Formula  Space group  System  Method  Surface energy γ [J/m²]
Zn2As2O7  C2/c  (100) face  r2SCAN  0.6